Calculations on AlGa2In [#123] with r²SCAN yield a real part ε1 of the complex permittivity for 633 nm light of -57 and a dielectric loss factor ε″ at 633 nm wavelength of 18.
Calculations on Ru3NbHf2 [#123] with r²SCAN yield a real part ε1 of the complex permittivity for 633 nm light of 12 and a dielectric loss factor ε″ at 633 nm wavelength of 23.
With r²SCAN, we obtain for Zn9CuNi2 [#2] a real part ε1 of the complex permittivity for 633 nm light of 0.45 and a dielectric loss factor ε″ at 633 nm wavelength of 21.
Calculations on In3Pd4Sc [#139] with r²SCAN yield a real part ε1 of the complex permittivity for 633 nm light of -3.0 and a dielectric loss factor ε″ at 633 nm wavelength of 15.